Simulation summary

## cubic Ag3AsO4 (space group #218)
r2SCAN results
density: 6.64 g/cm³
energy above competing phases: 9 meV/atom
cohesive energy: 3.60 eV/atom
expt.: density 6.657 g/cm³

## monoclinic BaSn2O3 (space group #15)
r²SCAN+rVV10 results
density: 5.73 g/cm³
energy above competing phases: 112 meV/atom
cohesive energy: 4.97 eV/atom

## tetragonal La4GeTe3 (space group #139)
r2SCAN results
density: 6.25 g/cm³
energy above competing phases: 23 meV/atom
cohesive energy: 4.99 eV/atom
states at Fermi level: 0.45 per eV per atom

## Mo2Si (space group P-31m)
r2SCAN results
density: 6.92 g/cm³
energy above competing phases: 657 meV/atom
cohesive energy: 5.02 eV/atom
states at Fermi level: 0.38 per eV per atom